Calculated properties

Calculations on substitutional Cu on the Pd site (Cu(Pd)) (site 2 of 3) in Zr3Pd4 [R-3, rhombohedral] (on 1 of 16 sublattice sites) with DFT-HSE06 yield a density of states N(E) averaged over approximately E_F ± 0.4 eV of 0.517 states/eV per atom.

Calculations on Ta4Ni3PtSi4 [P-43m, cubic] with DFT-PBEsol yield a density of states N(E) averaged over approximately E_F ± 0.4 eV of 0.822 states/eV per atom and a formation energy referenced to the F-43m phases of TaPtSi and TaNiSi of -2.277 meV atom⁻¹.